When the gas-phase formation of Ta(CH<sub>3</sub>S)Cl<sub>4</sub> and HCl from TaCl<sub>5</sub> and CH<sub>3</sub>SH by protonolysis is calculated with ωB97X-D3(BJ), the length of the reacting Ta–Cl bond in the first reactant is 2.27 angstrom, the Mayer bond order (MBO) of the reactive Ta–Cl bond in the first reactant is 1.22, the atomic charge of Ta in the first reactant from Hirshfeld population analysis is 0.61 e, the second reactant's reacting H–S bond length is 1.34 angstrom and the Mayer bond order in reactant 2 of the H–S bond involved in the reaction is 0.98.